Simulation summary

According to hybrid DFT (HSE06), Zr3Pb2SrF18 (Immm, #71) has a theoretical band gap of 7.1 eV.
According to DFT-PBEsol, NiRh3 (Pmmm, #47) has a theoretical band gap of 0.0 eV.
According to DFT (r2SCAN), Hf2WAlGa2 (C2/m) has a theoretical band gap of 0.0 eV.
According to DFT-PBEsol, Ga5N2P2As(100) (Imm2, #44) (d_slab = 5.5 Å) has a theoretical band gap of 0.0 eV.
According to hybrid DFT (HSE06), InSbTe2(10-10) (R-3m, #166) (d_slab = 6.4 Å) has a theoretical band gap of 0.4 eV.
According to hybrid DFT (HSE06), the (110) surface of AgZnTe2 (I-42d) (8.8 Å film) has a theoretical band gap of 0.0 eV.
At the DFT (r2SCAN) level, AlO (Immm, #71) shows a theoretical band gap of 2.2 eV.
According to hybrid DFT (HSE06), Sn2Ge2SeTe3 (P-1) has a theoretical band gap of 0.4 eV.